Simulation summary

PBEsol predicts that ordered W0.5Mo0.5Pt in Pmmm, #47 (constrained to the WMoRh2 lattice) has a λep of 0.823 and an electron mean free path λ (300 K) of 3.308 nm.

HISS gives In4NP3 in Cm a theoretical min. direct gap of 0.385 eV.